Calculated properties

formula	symmetry	system	method	remark	result
ordered CdS0.875Se0.125	Pmm2, no. 25	Cd-site Mn (site 2 of 6), 1 in every 16 substituted	LDA	-	calculated widest gap near the Fermi level 0.464 eV; calculated gap between filled and empty levels 0.464 eV
K4AuCuAs2	C2/m	Hg substituting for Au, 1 in 4	HSE06	doubtful: the moment doesn't fit the electron count, so bands are partly filled on this k-mesh	calculated widest gap near the Fermi level 1.311 eV; calculated gap between filled and empty levels 0.000 eV; net spin moment of the cell 0.749 μB; largest spin moment on one atom 0.079 μB
(100) ordered Mg0.25Zn0.75O surface	C2/m, no. 12	d_slab = 11.0 Å	rigid-ion Morse (force field)	-	surface energy 0.95 J/m2
(110) ordered PdIn0.75Al0.25 surface	P4/mmm, no. 123	d_slab = 8.9 Å	PBEsol	-	work function 4.60 eV